With BEEF-vdW, we obtain for substitutional Bi on the Si site in WTi2C2Si in P6_3/mmc (1 in 8) a density of states within about 0.4 eV of the Fermi level of 0.489 states/eV per atom.